At the HSE06 level, ZrPt2In intermetallic (Fm-3m) shows a density of states within about 0.2 eV of the Fermi level of 0.449 states/eV per atom and a mean Fermi velocity of 7.339 10⁵ m/s.

According to HSE06, RhAl3 intermetallic (Cmcm) has a density of states within about 0.2 eV of the Fermi level of 0.217 states/eV per atom.

According to r2SCAN, In2B3P5 (Imm2) (using the Ga2B3P5 cell parameters) has a density of states within about 0.2 eV of the Fermi level of 0.051 states/eV per atom.

At the LDA level, LaAg2GeSi (I4mm) (-1.2% biaxial strain in the (001) plane) shows a density of states within about 0.2 eV of the Fermi level of 0.251 states/eV per atom.

At the PBEsol level, La2Y2Ge2O (I4/mmm) (on the lattice of La2Y2Sn2O) (remark: doubtful: the average over energy may be far from the value at the Fermi level itself, and can even change the other way) shows a density of states within about 0.2 eV of the Fermi level of 1.087 states/eV per atom.

At the WC level, ZrCu6Al (P4/mmm) (on the lattice of ZrNi6Al) shows a density of states within about 0.2 eV of the Fermi level of 0.544 states/eV per atom.

At the LDA level, the zirconium titanium arsenide ZrTiAs (I4/mmm) shows a density of states within about 0.2 eV of the Fermi level of 0.536 states/eV per atom.

According to HSE06, RuCu3 intermetallic (P-6m2) has a density of states within about 0.2 eV of the Fermi level of 0.497 states/eV per atom.

According to r2SCAN, RuNi2Ag (R-3m) (on the lattice of CoNi2Ag) has a density of states within about 0.2 eV of the Fermi level of 0.997 states/eV per atom.

According to HSE06, LaScGa4 intermetallic (P6/mmm) has a density of states within about 0.2 eV of the Fermi level of 0.454 states/eV per atom.

At the rMS-RPBEl level, ordered Mg0.6Zn0.2Cd0.2 (Imm2) (pressure: 0.5 GPa) shows a density of states within about 0.2 eV of the Fermi level of 0.311 states/eV per atom.

At the r2SCAN level, ZrAuZn4 intermetallic (P6/mmm) (+0.8% equibiaxial strain in (11-20)) shows a density of states within about 0.2 eV of the Fermi level of 0.387 states/eV per atom, an energy relative to the unstrained cell of 1.422 meV/atom and a mean in-plane stress, positive in tension of 1.680 GPa.